crystal; system; theory; volume per cation site (at the transition state) [Å³]; c/a ratio (at the transition state); calculated band gap (at the transition state) [eV]
wurtzite AlN with Y on 8.33% of the cation sites; (0001) film at +1% biaxial strain, one quasi-random Al44Y4N48 cell, lowest unconstrained path found for polarization reversal in 48 formula units; r2SCAN+rVV10; 22.34; 1.577; 3.79
wurtzite-structure Zn0.67Mg0.33O with 8.33% cation-site occupancy by aluminum and 4.17% charge-compensating metal-site vacancies; zero external stress, single Zn26Mg16Al4O48 SQS cell, concerted ferroelectric switching via layered hexagonal geometry; r2SCAN+rVV10; 22.48; 1.431; 1.96